| Crystal | Symmetry | Case | Method | Remark | Result |
|---|---|---|---|---|---|
| interstitial Cl in amorphous In-Ga-Zn oxide (In:Ga:Zn = 10:1:1) | - | at a site where it rests at charge -1 as a chloride ion, with Cl bonded to Zn at 2.37 Å, In at 2.72 Å, Fermi level at the conduction band minimum, against ½Cl2 | r2SCAN | a learned potential made the glass; not checked against measurements; one site in one model | formation energy in charge state -1 -1.53 eV |
| amorphous In-Zn oxide (In:Zn = 5:1) | - | O atom (bonded to 4 In at 2.17 to 2.31 Å) (the lower in coupling of 2 such), defect-free, quenched sample 2 | LAK on r²SCAN geometries | such values missed their lab check; a learned potential made the glass | C_Q (e²qQ/h) of ¹⁷O -2.39 MHz |
| Cl in place of one Si atom in the top plane of the Si-terminated IrSi(011) surface | - | axes b < a < c, Cl relaxes off the site | RPBE on rescaled rev-vdW-DF2 geometries | the same calculation in rev-vdW-DF2 missed its lab check on pure metals; reference state: a whole plane shifted sideways, so it may depend on the slab's size | segregation energy ΔE$_{seg}$ referenced to a like site 4.5 Å beneath the surface (negative values favour this site) -3.05 eV |
| Si2N2O | Cmc21 | Cu on Si's site, charge -2, spin 1/2, about C1 symmetry, nucleus: Si with 1 O at 1.64 Å and 3 N at 1.65 to 1.74 Å, 2.93 Å from the atom with the most spin | r²SCAN on HSE06 geometries | the isotropic part lacks core polarization | isotropic ²⁹Si hyperfine parameter A$_{iso}$ 6.04 MHz; anisotropic ²⁹Si hyperfine constant b (A∥ = a + 2b) 0.55 MHz |
| CH$_2$C(ads) on Ru(10$\bar{1}$5) | - | - | rev-vdW-DF2 | - | minimum bond length from adsorbed-species carbon to surface ruthenium 2.03 Å; C–C bond length in the adsorbate 1.46 Å; longest C–H bond in the adsorbed species 1.15 Å |
| amorphous In-Ga-Zn oxide (In:Ga:Zn = 3:1:2) | - | O atom (bonded to 2 In and 2 Zn; 2.52 Å from the defect) at an O vacancy (charge +2; the missing O was bonded to 3 In and 1 Zn; nearest metals In at 2.4 Å, In at 2.5 Å, In at 2.6 Å, Zn at 2.8 Å and In at 3.5 Å) | HSE06 on r²SCAN geometries | such values missed their lab check; a learned potential made the glass | C_Q (e²qQ/h) of ¹⁷O -2.57 MHz |
| reaction SiI* + H* → HI* + Si* on Ru/Si-terminated CsCl-type RuSi(110) | - | - | rev-vdW-DF2 | not checked against measurements | reaction energy with each species adsorbed separately 1.18 eV |
| low-density amorphous structure of InGaZnO$_4$ at 5.53 grams per cubic centimetre | - | nearest metal to an H on metal at interstitial H (charge -1) | r²SCAN ΔSCF | not checked against measurements; a learned potential made the glass; without the cell's charged background, about 0.2 eV higher per unit of positive charge; some sites include a lasting rearrangement of the glass; most sites probably have a lower form | ΔE$_B$(In 3d) relative to the In average in the defect-free film (mean of 9 sites where the atom is In) -0.22 eV; minimum In 3d core-level binding-energy shift over 9 In sites (relative to the In mean in the defect-free film) -0.68 eV; In 3d BE shift vs. the defect-free film's In mean (highest of 9 sites occupied by In) 0.03 eV; average In 3d BE shift for the 5 sites with 4 O and 1 H nearest neighbors (vs. the In mean in the defect-free film) -0.20 eV; average In 3d BE shift for the 4 sites with 5 O and 1 H nearest neighbors (vs. the In mean in the defect-free film) -0.24 eV; ΔE$_B$(Zn 2p) relative to the Zn average in the defect-free film (mean of 15 sites where the atom is Zn) -0.06 eV |
| clean GaN(0001)-(2×2) surface with Ga adatoms | - | reaction GaH(g) → GaH* (adsorption of a growth species), 1.05 nm² cell | ωB97M-V//r²SCAN+rVV10 | not checked against measurements | adsorption energy E(surface + adsorbate) − E(surface) − E(free adsorbate) -2.58 eV |
| MgO | Fm-3m | recoiling Mg atom, bonded to 6 O, 184-atom cell at 0 K, kicked along [-1 -0.15 0.14], 12° from pointing at a bonded neighbour, on a line that passes 0.4 Å from the O atom 2.0 Å ahead, one trajectory after a recoil of 81 eV | r²SCAN molecular dynamics | - | E$_{pot}$(t = 3.11 fs) − E$_{pot}$(perfect crystal) 8.20 eV; E$_{pot}$(t = 4.47 fs) − E$_{pot}$(perfect crystal) 23.95 eV; E$_{pot}$(t = 7.07 fs) − E$_{pot}$(perfect crystal) 23.38 eV; E$_{pot}$(t = 10.05 fs) − E$_{pot}$(perfect crystal) 32.34 eV; E$_{pot}$(t = 15.16 fs) − E$_{pot}$(perfect crystal) 26.78 eV; E$_{pot}$(t = 22.86 fs) − E$_{pot}$(perfect crystal) 39.01 eV |
| bilayer van der Waals heterostructure of PtSe$_2$ on HfS$_2$ in the antiparallel AbC BaC configuration | - | sites lettered from the bottom, anions in capitals, strained to a common lattice | optB86b-vdW | not checked against measurements | E$_v$ vs. top-surface vacuum level -5.711 eV; E$_{CBM}$ − E$_{vac}$ (top side) -5.370 eV |
| gas-phase reaction MoF2(OH)3 → MoF(OH)3 + F | - | - | PBE0-D3(BJ) | - | bond dissociation enthalpy, ΔH_298 425.7 kJ/mol; ΔrS(298 K, 1 bar) 144 J/(mol K) |